{"formula": "CsPt2Se3", "sg": "R-3m", "xc": "r2SCAN+rVV10", "ΔEf [eV per atom]": -0.76}